First-principles data

| Formula | Symmetry | Method | Result |
|---|---|---|---|
| sodium calcium nickel chloride NaCa2NiCl3 | P4/mmm, tetragonal | r2SCAN+rVV10 | volume per atom 24.4 Å³/atom |
| beryllium chromium oxide Be3CrO6 | P-42_1m, tetragonal | r2SCAN+rVV10 | formation enthalpy -2.43 eV per atom |
| calcium bismuth oxide CaBi2O6 | P-31m, trigonal | G0W0 from r2SCAN (with r2SCAN's spin-orbit coupling added) | computed G0W0+SOC direct band gap 3.14 eV; computed G₀W₀+SOC gap difference Eg(direct) − Eg(fundamental) 0.21 eV |
| actinium tantalum oxide AcTaO4 | C2/c, monoclinic | r2SCAN, of the electrons alone, at long wavelengths | birefringence Δn 0.085; optical refractive index 2.016 |